Computed values

- HfO2 (space group Pca21), Mg on Hf's site next to a vacancy of O, charge +1, spin 1/2, on the O site with 3 Hf at a mean 2.10 Å, about C1 symmetry, nucleus: Hf with 7 O at 2.04 to 2.24 Å, 2.24 Å from the atom with the most spin: r2SCAN on HSE06 geometries (remark: this charge is never the stable one; the electron may be partly the host's own; the isotropic part lacks core polarization) isotropic component of the ¹⁷⁷Hf hyperfine tensor -15.7 MHz, axial part (A∥ − A_iso)/2 of the ¹⁷⁷Hf hyperfine tensor -0.54 MHz